Crystal & Symmetry & Functional & Volume [Å³/atom] \\
\hline
ordered Ga0.8Al0.2Sb & R3m, rhombohedral & r2SCAN+rVV10 & 28.6 \\
Rb2ScSe3 & Cmcm, orthorhombic & r2SCAN+rVV10 & 32.4 \\
La2Zn7Sn & P-4m2 & DFT (r2SCAN) & 20.1 \\
CaNiF5 & P2_1/c, monoclinic & r2SCAN+U & 13.3 \\